Task: estimate the r²SCAN+rVV10 result for antipolar orthorhombic (Pbca) HfO2 with Lu on 6.25% of the cation sites and compensating vacancies on 1.56% of the O sites (clamped to the polar phase's (111) plane at -2% biaxial strain, in its own lowest orientation, one quasi-random Hf30Lu2O63 cell).
Answer: effective coordination number of Lu 6.4, d_mean(Lu), bond length 2.195 Å, effective coordination number of Hf 6.7, d_mean(Hf), bond length 2.117 Å, effective coordination number of O 3.4 and d_mean(O), bond length 2.119 Å